## Al4NP2Bi (Pmm2, No. 25), lattice parameters set to Ga4NP2Bi values
r2SCAN meta-GGA results
density of states within about 0.2 eV of the Fermi level: 0.261 states/eV per atom

## Ca2AuSn (P4/mmm, No. 123)
HISS results
density of states within about 0.2 eV of the Fermi level: 0.368 states/eV per atom

## ZrPtGa5 (P4/mmm, No. 123)
GGA-PBEsol results
density of states within about 0.2 eV of the Fermi level: 0.390 states/eV per atom
shear modulus (Hill average): 40.75 GPa
Young's modulus (Hill average): 109.3 GPa
elastic constant C11: 173.7 GPa
elastic constant C12: 75.66 GPa
elastic constant C13: 86.94 GPa

## TiMo2Sb (P42/mmc)
r2SCAN+D3(BJ) results
density of states within about 0.2 eV of the Fermi level: 0.497 states/eV per atom

## Pt2Mo-type VNi2 (Immm), -0.8% biaxial strain in the (010) plane
r2SCAN meta-GGA results
density of states within about 0.2 eV of the Fermi level: 0.804 states/eV per atom
mean Fermi velocity: 3.727 10⁵ m/s
energy relative to the unstrained cell: 0.951 meV/atom
mean in-plane stress, positive in tension: -1.706 GPa

## Ba2Au3Ga (Pmm2)
r2SCAN meta-GGA results
density of states within about 0.2 eV of the Fermi level: 0.534 states/eV per atom
shear modulus (Hill average): 17.36 GPa
Young's modulus (Hill average): 46.53 GPa
Poisson's ratio (Hill average): 0.341
longitudinal speed of sound in a polycrystal: 2.797 km/s
transverse speed of sound in a polycrystal: 1.375 km/s

## RuCoGa2 (P4/mmm, No. 123), lattice parameters set to RuPtGa2 values
r2SCAN meta-GGA results
density of states within about 0.2 eV of the Fermi level: 0.447 states/eV per atom
mean Fermi velocity: 4.473 10⁵ m/s
spin polarisation near the Fermi level: -44.74 %
largest spin moment on one atom: 1.139 μB
Drude plasma energy (mean over directions): 4.684 eV
Drude plasma energy (in the basal plane): 4.503 eV

## Nb (Im-3m), +1% biaxial strain in the (001) plane
MS2 results
density of states within about 0.2 eV of the Fermi level: 1.575 states/eV per atom
mean Fermi velocity: 5.378 10⁵ m/s

## TiVGe (I4/mmm, No. 139)
HSE12+SOC results
density of states within about 0.2 eV of the Fermi level: 0.394 states/eV per atom

## LaSc4 (I4/mmm, No. 139), -1.2% [001] uniaxial strain
GGA-PBEsol results
density of states within about 0.2 eV of the Fermi level: 1.873 states/eV per atom

## NbPd2 (Cmcm, No. 63)
vdW-DF-C09 results
density of states within about 0.2 eV of the Fermi level: 0.856 states/eV per atom

## ZrTi3Si4 (Cm), -2% uniaxial strain along [100]
WC results
density of states within about 0.2 eV of the Fermi level: 0.394 states/eV per atom
energy relative to the unstrained cell: 3.301 meV/atom
uniaxial stress, positive in tension: -3.319 GPa

## In2AlP3 (P-3m1, No. 164), biaxially strained by -2% in the (0001) plane
vdW-DF3-opt2 results
density of states within about 0.2 eV of the Fermi level: 0.505 states/eV per atom
energy relative to the unstrained cell: 6.809 meV/atom
mean in-plane stress, positive in tension: -2.753 GPa

## Ba2Rh2Zn (R-3m, No. 166), biaxially strained by -0.8% in the (0001) plane
GGA-PBEsol results
remark: doubtful: the cells may differ in a second way, such as a distortion that only some of them made, so their differences needn't come from the stated change
density of states within about 0.2 eV of the Fermi level: 0.932 states/eV per atom
mean in-plane stress, positive in tension: 0.003 GPa

## CuInSi2O6 (R32, No. 155)
DFT-LDA results
density of states within about 0.2 eV of the Fermi level: 0.458 states/eV per atom

## Cd2AuAg (Fm-3m)
r2SCAN+SOC results
density of states within about 0.2 eV of the Fermi level: 0.243 states/eV per atom
mean Fermi velocity: 14.69 10⁵ m/s

## CsCl-type NiMn, +1.6% [110] uniaxial strain
GGA-PBEsol results
density of states within about 0.2 eV of the Fermi level: 0.743 states/eV per atom
mean Fermi velocity: 3.378 10⁵ m/s
spin polarisation near the Fermi level: -60.72 %
largest spin moment on one atom: 3.428 μB
energy relative to the unstrained cell: -0.451 meV/atom
uniaxial stress, positive in tension: 1.386 GPa

## BaIr2Ru (R3m)
GGA-PBEsol results
density of states within about 0.2 eV of the Fermi level: 1.203 states/eV per atom
mean Fermi velocity: 2.697 10⁵ m/s
shear modulus (Hill average): 44.78 GPa
Young's modulus (Hill average): 118.7 GPa
elastic constant C11: 331.1 GPa
elastic constant C12: 151.5 GPa

## Cd2Y (Fd-3m, No. 227), lattice parameters set to Mg2Y values
HISS+SOC results
density of states within about 0.2 eV of the Fermi level: 0.587 states/eV per atom

## Zr2InAlC (P4/mmm, No. 123)
MS2 results
density of states within about 0.2 eV of the Fermi level: 0.630 states/eV per atom

## ordered NiGa0.5Al0.5 (Fm-3m, No. 225)
DFT-LDA results
density of states within about 0.2 eV of the Fermi level: 0.402 states/eV per atom
mean Fermi velocity: 7.466 10⁵ m/s

## Al4N2PSb (Pm, No. 6), +1% [001] uniaxial strain
HSE06 hybrid DFT results
density of states within about 0.2 eV of the Fermi level: 0.095 states/eV per atom

## YMg5 (P6/mmm)
HSE06 hybrid DFT results
density of states within about 0.2 eV of the Fermi level: 0.451 states/eV per atom

## Sc4IrPd3 (P4/mmm, No. 123)
DFT-LDA results
remark: doubtful
density of states within about 0.2 eV of the Fermi level: 0.578 states/eV per atom